Simulation summary

protolytic elimination of CH4 from Al(CH3)F2 + HF to form AlF3 in the gas phase
functional: r²SCAN-D4//ωB97X-D3(BJ)
H(products) − H(reactants) at 298 K: -165.7 kJ mol⁻¹

layer of atomic H on the N-terminated ε-TaN(10-11) surface, 9.5 at./nm² of H
functional: RPBE on rescaled rev-vdW-DF2 geometries
remark: the same calculation in rev-vdW-DF2 missed its lab check on pure metals
average adsorption energy per hydrogen atom relative to ½ H2(g), exothermic adsorption negative: -0.55 eV